Computed values

monoclinic Tl2Ti2O5 [C2/m] by DFT-r2SCAN → net spin moment 0.00 μ_B/atom
monoclinic Cs3Tl5 [C2/c] by r2SCAN+rVV10 → net spin moment 0.00 μ_B/atom
monoclinic Mg2TeO4F2 [C2/m] by DFT-r2SCAN → net spin moment 0.00 μ_B/atom
defect stannite HgIn2Te4 by r2SCAN+rVV10 → net spin moment 0.00 μ_B/atom
tetragonal InSn2Ta3O10 [P4/mmm] by DFT-r2SCAN → net spin moment 0.00 μ_B/atom
monoclinic K2NbO3(OH) [Pc] by PBE0 → net spin moment 0.00 μ_B/atom
hexagonal SrLaPt2Sb2 [P63/mmc] by DFT-r2SCAN → net spin moment 0.00 μ_B/atom
monoclinic Au3TeI [P21/m] by r2SCAN+rVV10 → net spin moment 0.00 μ_B/atom
tetragonal Na2TiNiH6 [P4/mmm] by DFT-PBEsol (remark: the magnetic order is undecided) → net spin moment 0.03 μ_B/atom
Th2Si(P2O7)3 [P-1] by DFT-r2SCAN → net spin moment 0.00 μ_B/atom
orthorhombic potassium calcium triiodide [Pnma] by r2SCAN+rVV10 → net spin moment 0.00 μ_B/atom
orthorhombic Pb2SnF6 [Pmc21] by r2SCAN+rVV10 → net spin moment 0.00 μ_B/atom
monoclinic CaPtSi [P21/c] by DFT-r2SCAN → net spin moment 0.00 μ_B/atom
monoclinic K2(BF4)F [P21/c] by r2SCAN+rVV10 → net spin moment 0.00 μ_B/atom
cubic Sr4Al6O13 [I-43m] by r2SCAN+rVV10 → net spin moment 0.00 μ_B/atom
1T-germanium ditelluride [P-3m1] by r2SCAN+D4 → net spin moment 0.00 μ_B/atom